Computed values

Formula, Space group, Case, Functional, Remark, Result
Ti substituting for one Al atom at a depth of 2.1 Å in Al/Co-terminated CoAl(110), -, -, BEEF-vdW on rescaled rev-vdW-DF2 geometries, the same calculation in rev-vdW-DF2 missed its lab check on pure metals, "E_sub (Ti replacing Al, solid Ti and Al as references) -0.17 eV; energy change on moving the impurity to this site from an equivalent site 4.1 Å below the surface -0.20 eV"
"surface-fluorinated α-Al₂O₃(0001), 15.3 F nm⁻²", -, "reaction AlH2* + F* + SiH4(g) → AlH3* + SiH3F(g) at a top Al atom (originally bonded to 3 O and 3 F), simulation cell with a 1.37 nm² cross-section parallel to the surface", r2SCAN+rVV10, not checked against measurements, energy change on ligand uptake 1.05 eV
gas-phase ion-pair formation e⁻ + TiCl2(OEt) → TiCl(OEt)⁺ + Cl⁻ + e⁻, -, -, PBE0-D3(BJ)//ωB97X-D3(BJ), not checked against measurements, reaction threshold energy from thermochemistry at 0 K 8.22 eV
N₂O on a-Si₃N₄ with 4.3 NH₂ and 4.3 NH per nm², -, 0.86 intact molecules per nm², r2SCAN+rVV10, "not checked against measurements; one small patch, and a learned potential made the glass; the surface is metastable, as it has a lower form", ΔE_ads (negative means binding) -0.39 eV
oxygen interstitial (O_i) in amorphous Ga-Zn oxide with Ga:Zn = 2:1, -, "EF = E_CBM, μ_O = ½E(O₂), peroxide site, bond lengths at q = 0: O(1)–Ga 1.89 Å, O(1)–Zn 2.22 Å, O(2)–Ga 1.86 Å, O(2)–Zn 2.05 Å", HSE06 (relaxed in HSE06), "a learned potential made the glass; not checked against measurements, and a related check on crystals missed; one site in one model", "defect formation energy, q = 0 1.08 eV; defect formation energy, q = -1 -0.29 eV; defect formation energy, q = -2 -2.28 eV"
rutile SnO2, P42/mnm, "V on Sn's site, charge +1, no free-carrier scattering, averaged over directions", PBEsol (partly with r2SCAN force constants) + T-matrix and Boltzmann transport, the same calculation in r2SCAN missed its lab check on dopants that give free carriers; the defect's scattering is probably a little low; the change in the bonds probably reaches beyond the atoms calculated, defect concentration at which κ_latt(300 K) is 10% below its defect-free value 3.2e+19 cm^-3; defect concentration at which κ_latt(300 K) is 50% below its defect-free value 4.8e+20 cm^-3
monoclinic HfO2, P21/c, "La on Hf's site next to a vacancy of O, charge +2, spin 1/2, on the O site with 3 Hf at a mean 2.08 Å, about C1 symmetry, nucleus: O with 3 Hf at 2.13 to 2.59 Å and 1 O at 2.39 Å, with the most spin", PBEsol on HSE06 geometries, -, Fermi contact hyperfine coupling a_iso of ¹⁷O -24.8 MHz; ¹⁷O anisotropic hfi parameter (A∥ − a)/2 -75.7 MHz; ¹⁷O quadrupole coupling constant -6.60 MHz; net spin within the atom's Voronoi cell 0.504 electrons
Mg_Hf in TiN(111)/o-Hf₀.₅Zr₀.₅O₂/TiN(111) (O excess of 5.6 nm⁻²), -, "3.0 Å from the electrode's outermost atomic layer at interface 1, bonded to 7 O, 6.3×10¹³ cm⁻²", LAK, one site in one model; not checked against measurements, formation energy at the electrode's Fermi level (against hcp Mg and hcp Hf) -0.79 eV
Ti_Se defect in a free-standing 2H-WSe₂ monolayer, -, -, rev-vdW-DF2, not checked against measurements, formation energy when neutral (from hcp Ti and solid Se) 2.76 eV
bond scission of adsorbed HCOOH that gives CHOH* and O* on cobalt (0001), -, -, rev-vdW-DF2, "this method missed its lab check; the barrier may be far too high, as the path may not begin at the reactant's lowest pose", Ea from the adsorbed reactant 0.74 eV; transition-state energy referenced to the vapour-phase reactant 0.09 eV
B2 ruthenium aluminide, -, Ir_Al, RPBE, not checked against measurements, defect relaxation volume 2.6 Å³; on-site magnetic moment of the solute 0.7 μB; defect-induced magnetic moment change ΔM 1.8 μB; strain derivative of the formation energy under tensile biaxial strain in the (001) plane -33 meV/%; formation energy change per unit tensile strain under [100] uniaxial stress -11 meV/%
CuAu-ordered GaAlAs₂, P-4m2, "Ir_Al, alloy with ordered site occupancies", r²SCAN, the spin is unsure, "number of unpaired electrons in the +2 charge state 0.0; number of unpaired electrons in the -2 charge state 2; m_loc(Ir), q = -2, PAW-sphere projection 0.88 μB"
gas-phase dissociative electron attachment e⁻ + AlH2Me → AlHMe + H⁻, -, -, ωB97M-V//ωB97X-D3(BJ), not checked against measurements, reaction threshold energy from thermochemistry at 0 K 2.91 eV
AlSb, F-43m, Na on Al's site, DD-RSH-CAM, "spin-orbit coupling matters here, and is left out; may be too deep", acceptor ionization energy (0/1−) 0.44 eV; (0/1−) CTL below the CBM 1.36 eV; (1−/2−) CTL above the VBM 0.81 eV; (1−/2−) CTL below the CBM 0.98 eV
decomposition step of surface-bound cyclic C(CHCH)CHCHCHCHCH to cyclic C(CHCH)CCHCHCHCH plus adsorbed H on Mo(321), -, -, optB88-vdW//rev-vdW-DF2, the same calculation in rev-vdW-DF2 missed its lab check, Ea from the adsorbed reactant 0.94 eV
Rh_2 on TiN(111) with the next N plane completely substituted by NH groups, -, not reacted with the substrate, RPBE, the same calculation in r2SCAN+rVV10 missed its lab check; rests on an intact structure that is metastable against reacting with the surface; an idealized termination; the flat form isn't level, energy of the heaped or upright form less the flat-lying form 0.12 eV